Calculated properties

1. a-SiN:H with 20 at.% H (Si44N62H26 model), reaction Si-H + CH3OH → Si-OCH3 + H2 of one molecule with one Si-H bond, cleavage of one 1.49 Å bond chosen for a low-lying product, between an attacked Si bonded to 1 H and 3 N and a leaving H bonded to 1 Si: r2SCAN on r2SCAN+rVV10 geometries (remark: barely checked against measurements; the glass is a bond-switching model; probably about 0.2 eV too low, to judge by coupled cluster on molecules) transition-state energy relative to the gas-phase molecule and pristine glass 1.79 eV, reaction barrier measured from the molecule's most stable state beside the bond 2.13 eV
2. ZnF2(110), reaction Zn* + F* + CH3OH(g) → Zn(OCH3)* + HF(g) at a top Zn atom (originally bonded to 5 F), 1.65 nm^2 surface supercell: rev-vdW-DF2//r2SCAN+rVV10 (remark: not checked against measurements) reaction energy of ligand uptake -0.06 eV
3. ferroelectric o-phase (Pca21) Hf0.5Zr0.5O2 (001) layer between two grounded Pt (111) contacts, 8 cation planes thick, ordered alloy, fcc Pt strained to fit the film, abrupt single-domain model, polarization counted from cubic fluorite, at the interface that the polarization points away from: r2SCAN+rVV10 (remark: not checked against measurements; the electrode is strained by up to 5.7%; an electrode reconstructed) surface density of contacts between the film's Hf and the electrode's Pt 11.4 per nm², smallest interatomic separation between film-side Hf and electrode-side Pt 3.46 Å, mean contact distance d(Hf_film–Pt_electrode) 3.54 Å
4. cubic BAs, F interstitial, q = +1: r2SCAN (remark: its structure depends on the supercell's size) nearest-neighbor F–B distance 1.46 Å, nearest-neighbor F–As distance 1.86 Å, distance between F and its 2nd closest neighboring As atom 2.44 Å, distance between F and its 2nd closest neighboring B atom 2.65 Å, F–B distance (3rd nearest B atom) 2.72 Å
5. amorphous Al2O3 with 7.2 OH per nm², Mo(CO)6 adsorbed on a full inhibitor layer of benzotriazole (bound by benzotriazole + OH* → C6H4N3* + H2O; 3.6 per nm²), 1.11 nm² cell, gas at 10 Pa: transition-state theory on optB88-vdW//r2SCAN+rVV10 (remark: not checked against measurements; one patch of a glass that a learned potential made; the slab has a lower form; with estimated vibrations) log10 of the equilibrium fractional coverage by the intact molecule at 250 °C, ignoring reactions -6.1
6. bare GaN(10-10), etch step HCl(g) → Cl (on 1 Ga) + H (on 1 N) (HCl splitting its H-Cl bond, starting over Ga and N), 0.99 nm² cell: r2SCAN+rVV10 ZPE correction to ΔE_rxn (product relative to separated reactants) 0.17 eV
7. Si (Fd-3m, No. 227), brittle cleavage along a (111) sheet of C solutes occupying Si lattice sites, C areal density 1.95 nm⁻², i.e. 1 per 4 in-plane primitive cells, uncharged cell, interlayer spacing 2.36 Å at the cut: PBEsol on rescaled r2SCAN geometries (remark: not checked against measurements; may be of another magnetic state) change in unrelaxed cleavage energy per C atom with respect to the pristine crystal 0.19 eV, ideal cleavage strength (rigid separation, estimated at the opening where the r2SCAN stress peaks) 22.9 GPa, relative change in maximum cleavage stress with respect to the pristine crystal, estimated at the separation where the r²SCAN traction peaks 7.0 %
8. CH2NH on Al/Co-terminated CoAl(110): detailed balance with unit sticking on RPBE//rev-vdW-DF2 (remark: the same calculation in rev-vdW-DF2 missed its lab check on binding energies) desorption rate constant at 200 °C, log10(k/s⁻¹) 6.5, desorption rate constant at 300 °C, log10(k/s⁻¹) 8.5, desorption rate constant at 400 °C, log10(k/s⁻¹) 9.9
9. Al in place of Hf paired with a vacancy of O at the 180° domain wall on (110) in polar orthorhombic (Pca21) Hf0.5Zr0.5O2, with the tetragonal pattern reversed and the polar layers in register, cations ordered in planes that alternate along c, charge +1, defect at (0, 0, 0) and (0.25, -0.25, 0.25) of the non-polar parent's cell, 3-fold O site, one defect per 74 Å² of wall, wall moving with oxygen crossing the cation plane: r2SCAN+rVV10 (remark: not checked against measurements; depends on the cell's width) domain-wall motion barrier without the defect, for the same wall area 0.245 eV
10. SiHCl2 on Si-terminated CoSi2(111) with a preadsorbed CH2CHCH2 density of 6.3 × 10¹⁴ cm⁻², cell cross-section 1.12 nm^2: optB88-vdW//rev-vdW-DF2 (remark: the same calculation in rev-vdW-DF2 missed its lab check on clean surfaces; the surface itself rearranges; an adsorbed state may be short-lived; the search may have missed a lower arrangement of the layer; it binds differently on the clean surface) E_ads − E_ads(clean surface), positive if weaker 2.01 eV
11. F_O defect in a-In-Ga-Zn-O with a cation ratio of In:Ga:Zn = 4:2:3, O site, host d(O–Zn) = 1.92, 1.99, 2.00 Å and d(O–In) = 2.17 Å, E_F = E_CBM, μ = ½E(F2) and ½E(O2): r2SCAN (remark: a learned potential made the glass; not checked against measurements; one site in one model; in a larger cell the conduction band may take its electrons; includes a lasting rearrangement of the glass) E_form, charge state -1 0.35 eV
12. Ba-substituted perovskite SrTiO3 (4 Ba on Sr sites per 8 formula units), one quasi-random cell, (001) film clamped to the lattice of SrVO3, space group P42mc, pseudocubic axes a ≤ b: PBEsol (remark: not checked against measurements; for one orientation of the dopants; omits the quantum motion that keeps real SrTiO3 non-polar; includes local shifts around the defects) site-averaged Ti polar displacement δ_a 0.000 Å, polar displacement parallel to b averaged over titanium sites 0.000 Å, site-averaged Ti polar displacement δ_c 0.271 Å
13. the reaction MoO2(acac)2* → MoO(acac)2* + O* on Mo(110) precovered with 3.4 C2H5 per nm², 1.75 nm² cell, acac: acetylacetonate: harmonic transition-state theory on optB88-vdW//rev-vdW-DF2 (remark: the same calculation in rev-vdW-DF2 missed its lab check on clean surfaces' barriers; may be too fast, as any rise to the separated fragments isn't counted) log10 of the rate constant of the forward reaction in s⁻¹ at 200 °C 6.0, log10 of the rate constant of the forward reaction in s⁻¹ at 300 °C 7.2, log10 of the rate constant of the forward reaction in s⁻¹ at 400 °C 8.1, log10 of the probability of reaction per impinging gas molecule at 300 °C, provided the layer does not block it 0.0
14. N on O's site with added F near the interface of amorphous SiO2 on amorphous InGaZnO4 (model 2), 6.4 Å into the amorphous InGaZnO4 from interface 1: HSE06 (remark: one site in one model; a metastable level; the glass itself may hold the carrier; its depth differs with its charge; this method missed its lab check) -1/-2 CTL referenced to the VBM of amorphous InGaZnO4 0.91 eV
15. CH3C(C)CH2(ads) → CH3C(C)CH(ads) + H(ads) on the Rh(111) surface: harmonic transition-state theory on rev-vdW-DF2 (remark: this method missed its lab check on barriers) log10 of the rate constant of the forward reaction in s⁻¹ at 200 °C 8.8, log10 of the rate constant of the forward reaction in s⁻¹ at 300 °C 9.6, log10 of the rate constant of the forward reaction in s⁻¹ at 400 °C 10.2, log10 of the reverse reaction rate per site in s⁻¹ at unit coverages and 300 °C 8.2
16. low-density amorphous InGaZnO4 (5.24 g/cm³), In atom (neighbours O at 2.04, 2.13, 2.14, 2.18 and 2.30 Å; nearest metal Zn at 3.14 Å; 3.21 Å from the defect) at interstitial H (charge +1; as a hydroxyl; nearest metals Zn at 2.5 Å, Zn at 2.6 Å, Zn at 2.6 Å, In at 2.7 Å and In at 3.2 Å): LAK ΔSCF on r2SCAN geometries (remark: not checked against measurements; a learned potential made the glass; includes a lasting rearrangement of the glass; without the cell's charged background, about 0.2 eV higher per unit of positive charge) In 3d core-level binding energy shift relative to the In average in the defect-free film -0.09 eV
17. W((CH3)3CN)2(N(CH3)2)2 adsorbed on W(110): RPBE//rev-vdW-DF2 (remark: the same calculation in rev-vdW-DF2 missed its lab check) adsorption energy (negative values indicate binding) -0.61 eV, E_form using solid W and CH4, NH3 and H2 gases as references 11.99 eV
18. gaseous Al(O2CH)2, name: bis(formato)aluminium: ωB97X-D3(BJ) shortest central atom–ligand distance d(Al–O) 1.908 Å, longest Al–O distance from the central atom to a ligand 2.008 Å, θ_min(O–Al–O) 67 deg, largest O–Al–O bond angle 151 deg
19. polar Pca2₁ phase of Hf0.5Zr0.5O2 with 6.25 cat.% La and 6.25 cat.% Ta, 0 GPa, Hf14Zr14La2Ta2O64 quasirandom supercell, single configuration, single domain, 1-axis on the long axis, 3-axis on the polarization vector as defined from cubic fluorite: r2SCAN+rVV10 (remark: not checked against measurements) C44 87 GPa, C55 85 GPa, C66 123 GPa
20. one Na atom on freestanding graphene with a single C vacancy surrounded by 3 substitutional N atoms in place of its rim atoms: r2SCAN+rVV10 (remark: not checked against measurements) penetration barrier through the sheet from the landing site 4.54 eV
21. amorphous SiBCN (hydrogen content 8 at.%, cell composition Si28B24N54C8H10), one Ar atom, at the diffusion bottleneck of one supercell, ring containing 4 Si, 4 B, 2 C and 6 N, centred 1.71 Å from the nearest atom of the undistorted network, closest approach Ar···H 2.22 Å: rev-vdW-DF2 on r2SCAN+rVV10 geometries (remark: not checked against measurements; the glass is a bond-switching model) permeation activation energy E_P (maximum along the most favorable pathway through the glass, measured from the free gas) 1.48 eV, E_TS − E_min for diffusion (TS: highest point of the easiest path through the glass, min: lowest-energy site) 1.76 eV
22. Ru(0001) (clean) vs. a-HfO2 (6.7 OH nm⁻²), initial uptake of MoO2Cl2 after the inhibitor acetylacetone (enol) (100 Pa; a full layer wherever it stays), precursor pressure at the surface 10 Pa: transition-state theory on rev-vdW-DF2//r2SCAN+rVV10 (no better than guessing on published processes) (remark: this method missed its lab check on sticking probabilities; first steps on ideal surfaces, not a film's selectivity; one patch of a glass that a learned potential made; this approach missed its lab check on selectivity; uptake on HfO2 is rough; uptake on Ru(0001) may be too high) base-10 logarithm of the uptake rate on Ru(0001) relative to HfO2 at 250 °C 9.4
23. gaseous IrCl(PF3)2, name: chlorobis(trifluorophosphine)iridium: ωB97M-V without VV10//ωB97X-D3(BJ) permanent dipole moment (PDM) 1.98 D
24. gas-phase oxidative addition IrCp(CO) + HCl → IrHCpCl(CO): CCSD(T)//ωB97X-D3(BJ) (remark: the same calculation in ωB97M-V missed its lab check on transition metals' reaction enthalpies; strong spin-orbit coupling is left out) ΔH_r(T = 298 K) -243.2 kJ mol⁻¹